DFT results

model native oxide of Mo: a-MoO3, 4.1 OH nm⁻², reaction O-H* + hexyne → O-(hexyne·H)* (hexyne = 3-hexyne), A = 1.46 nm² per cell
functional: HSE06-D3(BJ)//r²SCAN+rVV10
remark: not checked against measurements; a structure isn't fully relaxed; one patch of a glass that a learned potential made
reaction energy (from the separated reactants to the adsorbed products, with the surface annealed): -1.75 eV

unmodified anatase TiO2(101), reaction Ti* + 4 Hhfac(g) → Ti vacancy holding 4 H + Ti(hfac)4(g) at a top Ti atom (originally bonded to 5 O), surface area of 1.55 nm² per cell
functional: RPBE//r²SCAN+rVV10
remark: r2SCAN+rVV10 missed its lab check on which materials etch
overall reaction energy per atom removed: 0.52 eV

(111)-oriented bixbyite In2O3 with a bare surface, Cl atom (bonded to 3 In of the surface) of reacted MoO2Cl2 (split into ClMoO2 (on In and O) and Cl (on In)), at a coverage of 0.56/nm²
functional: PBEsol ΔSCF on r²SCAN+rVV10 geometries
remark: not checked against measurements; other products may be lower
core-level Cl 2p3/2 binding-energy shift (relative to Cl bonded to Mo in gaseous MoO2Cl2): -2.27 eV

process H2O2 + SiF(OH)2(OSiH3) → SiF(OH)2(OOH) + SiH3(OH) in the aqueous phase, un-ionized molecules at 1 M in pure water, without explicit solvation
functional: r²SCAN-D4/SMD//B3LYP-D4
remark: checked against only a few measurements
Gibbs energy of reaction at 25 °C: 30.2 kJ/mol

CH3I* dissociation to CH3* + I* at the (111) surface of rhodium
functional: RPBE//rev-vdW-DF2
remark: not checked against measurements
reaction energy (each species adsorbed separately): -1.06 eV

ZrN (#225), vacancy-mediated aluminum diffusion, occupying the Zr lattice site, associated with a missing Zr atom
functional: optB86b-vdW on r²SCAN geometries
remark: not checked against measurements
solute-vacancy binding energy (positive if they attract): 0.27 eV

brookite TiO2 with 2 Sc for Ti and 1 O vacancy in 16 formula units, lowest arrangement found, stress-free
functional: HSE06 on r²SCAN+rVV10 geometries
remark: the same calculation in r2SCAN+rVV10 missed its lab check; the rutile cell can't hold a distortion that may lower it; these methods wrongly put other TiO2 phases below rutile; the brookite cell's phonons weren't tested
energy relative to the rutile phase: -46.7 meV per formula unit

low-density a-InGaZnO4 (5.24 g/cm³) with interstitial H, independent structural model 1 with 168 atoms
functional: r²SCAN
remark: a learned potential made the glass; not checked against measurements
mean energy over all O sites, relative to the most stable form found (charge +1): 0.87 eV
standard deviation of the energy over all O sites (charge +1): 0.33 eV

gas-phase reaction NiCp2 → NiCp + Cp
functional: rev-vdW-DF2//PBE0-D3(BJ)
remark: not checked against measurements
reaction enthalpy at 298 K: 348.3 kJ/mol

amorphous Al2O3 with 7.2 OH/nm², tricarbonyl(cycloheptatriene)molybdenum adsorbed on a full inhibitor layer of ethanol (bound by EtOH + OH* → C2H5O* + H2O; 5.4 per nm²), less one molecule per cell,, A = 1.11 nm² per cell
functional: optB88-vdW//r²SCAN+rVV10
remark: not checked against measurements; one patch of a glass that a learned potential made; the slab has a lower form
molecular adsorption energy (negative if bound): -1.17 eV

interstitial B atom at the 3C-SiC(111)/tetragonal MoSi2(110) coincidence interface with Si termination on the SiC side, solute coverage 1 atom per 0.71 nm², 4:9 coincidence cell, 0.1° rotation, SiC strained -2% and -2.3%
functional: r²SCAN
remark: this method missed its lab check; an idealized interface, with no sites tried inside the SiC; a lower, rearranged form isn't counted; includes a transfer of charge that parted faces wouldn't have
Rice-Wang change in the work of separation per solute atom (negative if embrittling) (solute on the SiC fracture surface): -1.30 eV
change in the work of separation per area (solute on the SiC fracture surface): -0.29 J/m²

the reaction SiBr2N(CH3)2* → N(CH3)2* + SiBr2* on Si-terminated ZrSi2(021) (axes c < a < b)
functional: rev-vdW-DF2
N-Si distance in the transition state (breaking bond): 2.73 Å
magnitude of the transition state's imaginary frequency (rigid slab): 147 cm-1
net Bader charge on the adsorbate in the transition state: -0.92 e
zero-point correction to the forward barrier: -0.04 eV